Computed values

Mn3Fe2W(PO4)6 [P1, #1] was studied in r2SCAN+U, where its elastic constant (C45) equals -5.4 GPa, its elastic constant (C46) equals 4.9 GPa and its elastic constant (C56) equals -0.8 GPa.
K2Zn4Mn2Si4O15 [Imm2] was studied in r2SCAN+U, where its elastic constant (C44) equals 20.6 GPa, its elastic constant (C55) equals 47.5 GPa and its elastic constant (C66) equals 32.4 GPa.
Sc2Ru3Si4 [C2/c, #15] was studied in DFT (r2SCAN), where its elastic constant (C44) equals 113 GPa, its elastic constant (C55) equals 90.9 GPa, its elastic constant (C66) equals 87.3 GPa, its elastic constant (C15) equals 14.0 GPa, its elastic constant (C25) equals 2.7 GPa and its elastic constant (C35) equals 13.2 GPa.
Within DFT (r2SCAN), BaPdSi2 [Pmmn, #59] is found to have an elastic constant (C11) of 133 GPa, an elastic constant (C12) of 73.2 GPa, an elastic constant (C13) of 17.0 GPa, an elastic constant (C22) of 113 GPa, an elastic constant (C23) of 36.3 GPa and an elastic constant (C33) of 106 GPa.
LaMg2TaN4 [Pmn21] was studied in DFT (r2SCAN), where its elastic constant (C44) equals 41.9 GPa, its elastic constant (C55) equals 63.5 GPa and its elastic constant (C66) equals 55.9 GPa.
Within DFT (r2SCAN), Ti4V2Mo5 [P-1, #2] is found to have an elastic constant (C24) of 3.0 GPa, an elastic constant (C25) of -12.1 GPa, an elastic constant (C26) of -8.3 GPa, an elastic constant (C34) of 8.2 GPa, an elastic constant (C35) of 10.3 GPa and an elastic constant (C36) of 6.8 GPa.
Sc3TiTa3N8 [R-3m, #166] was studied in DFT (r2SCAN), where its elastic constant (C11) equals 517 GPa, its elastic constant (C12) equals 127 GPa, its elastic constant (C13) equals 138 GPa, its elastic constant (C33) equals 447 GPa, its elastic constant (C44) equals 181 GPa and its elastic constant (C14) equals -26.2 GPa.
CsMnAs [P4/nmm, #129] was studied in r2SCAN+rVV10, where its elastic constant (C11) equals 66.6 GPa, its elastic constant (C12) equals 4.7 GPa, its elastic constant (C13) equals 15.9 GPa, its elastic constant (C33) equals 28.0 GPa, its elastic constant (C44) equals 17.4 GPa and its elastic constant (C66) equals 29.7 GPa.